[r²SCAN molecular dynamics] amorphous SiO₂ with 1.4 free OH groups per nm², one impact of a neutral 50 eV Ar atom, 30° from the surface normal, b = 1.65 Å from O (0.6 Å below top) and b = 1.90 Å from Si (1.2 Å below top), T_slab = 0 K, depth below the uppermost host atom, negative above (remark: one trajectory, not a mean; a learned potential made the glass): lattice kinetic energy of the slab at time 26.7 fs = 2.80 eV, lattice kinetic energy of the slab at time 31.2 fs = 2.67 eV, lattice kinetic energy of the slab at time 53.6 fs = 3.52 eV, lattice kinetic energy of the slab at time 60.5 fs = 12.25 eV, lattice kinetic energy of the slab at time 96.5 fs = 17.84 eV, lattice kinetic energy of the slab at time 240.5 fs = 14.17 eV
[r²SCAN molecular dynamics] reconstructed amorphous Al₂O₃ with F, one impact of a neutral 35 eV Ar atom, θ = 0° from the surface normal, impact parameter b = 1.32 Å (F, height 0.7 Å) and 1.45 Å (Al, depth 0.5 Å), T_slab = 0 K, depth = 0 at the topmost host atom, negative above (remark: one trajectory, not a mean; a learned potential made the glass): lattice kinetic energy of the slab at time 32 fs = 10.28 eV, lattice kinetic energy of the slab at time 34.8 fs = 13.33 eV, lattice kinetic energy of the slab at time 58.1 fs = 12.57 eV, lattice kinetic energy of the slab at time 90.7 fs = 10.25 eV, lattice kinetic energy of the slab at time 131.7 fs = 10.53 eV, lattice kinetic energy of the slab at time 165.2 fs = 12.57 eV